Computed values

| crystal | functional | valence offset (film less substrate) [eV] | conduction offset (film less substrate) [eV] |
|---|---|---|---|
| Fm-3m LiI(100) on Pnma SrCaSn(001) | r2SCAN+rVV10 with HSE06 band edges | -3.74 | 0.600 |
| Fm-3m Li2Se(111) on Fm-3m HfO2(111) | r2SCAN+rVV10 with HSE06 band edges | 3.07 | 1.32 |